DFT results

Within r²SCAN, Cu in an interstitial position in corundum-type Ga$_2$O$_3$ (net charge +1 e) is found to have an interatomic separation r(Cu-O) for the 6 O atoms closest to Cu of 2.13 Å and an interatomic separation r(Cu-Ga) for the 2 Ga atoms closest to Cu of 2.24 Å.